HfTi2O6 (C2) / SevenNet-l3i5 (machine-learned potential) / formation energy: -3.2 eV/atom
Cd3MgSTe3 (P3m1) / LDA / volume: 31 Å³/atom
CaZnSi (I41md) / HISS / volume: 21 Å³/atom
L21 NbFe₂Al, -1% (110) biaxial strain / LAK / calculated smallest direct gap: 0.761 eV